| Crystal | Symmetry | Method | Absorption of a small sphere in water (400 to 700 nm) [μm²/μm³] | Absorption of a small sphere in water (700 to 1350 nm) [μm²/μm³] |
|---|---|---|---|---|
| monoclinic BaMg3Ga | P2_1/m, No. 11 | r²SCAN | 14 | 5.2 |
| hexagonal Y3ZrBi5 | P6_3/mcm, No. 193 | r²SCAN+rVV10 | 13 | 4.1 |